First-principles data

formula  space group  system  functional  remark  result
β-Si3N4(0001) terminated with 6.0 Cl/nm² and 6.0 NH/nm²  -  Mo(CO)6 adsorbed, slab cell with a surface area of 1.50 nm²  r²SCAN+rVV10  -  adsorption-induced dipole moment per cell, positive if its positive end points away from the surface -0.02 e Å; ZPE correction to the adsorption energy 0.01 eV; harmonic entropy change of adsorption, ΔS_ads(250 °C, 1 bar) -166 J/(mol K)
AlH3Cl* dissociation to AlH3* + Cl* at the (111) surface of iridium  -  -  harmonic transition-state theory on rev-vdW-DF2  this method missed its lab check on barriers; a bond is so stretched that an adsorbate may be little more than its pieces; the barrier may be far too high, as the path may not begin at the reactant's lowest pose  log10 k_fwd (s⁻¹) at 200 °C -1.2; log10 k_fwd (s⁻¹) at 300 °C 1.2; log10 k_fwd (s⁻¹) at 400 °C 2.9; lg(k_rev/s⁻¹) at 300 °C, site-normalised, unit coverages 10.3
W  Pm-3n, cubic  Co(W) center, most favorable crystallographically distinct site  optB86b-vdW on r²SCAN geometries  -  magnetic moment on the Co atom 0.0 Bohr magnetons
diamond cubic Si  Fd-3m  Au on Si's site next to interstitial O, charge -1, Cs symmetry, local vibrational mode: the highest of 2, an asymmetric Si-O-Si stretch  r2SCAN  -  fractional contribution of the defect's oxygen atom to the kinetic energy of the mode 0.80; kinetic energy fraction of the mode localized on the larger contributor of the 2 Si neighbors at 1.62 Å from the defect O 0.10; fraction of the mode's kinetic energy on a Si atom 1.62 Å from the defect's O atom (smaller fraction of 2 such atoms) 0.10; vibration angle of the defect's O atom from a ⟨111⟩ direction 1 °
tetragonal TiPbO3  -  C(Pb) center  r2SCAN  -  nearest-neighbor C-O distance (charge state +2) 1.28 Å; magnitude of the C displacement from its lattice site for defect charge +2 1.55 Å; nearest-neighbor C-O distance (charge state 0) 1.36 Å; magnitude of the C displacement from its lattice site for defect charge 0 1.05 Å; nearest-neighbor C-O distance (charge state -2) 1.26 Å; magnitude of the C displacement from its lattice site for defect charge -2 2.43 Å
Ru  -  Sb(Ru) center  PBEsol  this method missed its lab check  relaxation volume 5.7 Å3; strain derivative of the formation energy under tensile biaxial strain in the (001) plane -134 meV/%; strain derivative of the defect formation energy under uniaxial tension along [100] -49 meV/%
SiO2  -  knocked-on oxygen atom, 180-atom α-quartz-type supercell at 0 K, primary knock-on atom with 2 bonded Si neighbors, impulse tilted approx. 3° from [0001] and 68° from the direction toward one of them, O atom at forward distance 3.0 Å and perpendicular distance 1.2 Å  r²SCAN molecular dynamics  this method missed its lab check in oxides; from the kinematics of one head-on collision with a free atom  minimum incident H ion energy to transfer the threshold displacement energy (any surviving defect) 61.4 eV; minimum incident He ion energy to transfer the threshold displacement energy (any surviving defect) 21.4 eV; minimum incident B ion energy to transfer the threshold displacement energy (any surviving defect) 14.2 eV; minimum incident F ion energy to transfer the threshold displacement energy (any surviving defect) 13.8 eV; minimum incident Ar ion energy to transfer the threshold displacement energy (any surviving defect) 16.8 eV; minimum incident As ion energy to transfer the threshold displacement energy (any surviving defect) 23.6 eV
free-standing monolayer 1H-TaS2 with one Ta vacancy  -  laterally periodic 47-atom layer  rev-vdW-DF2  -  work function 5.86 eV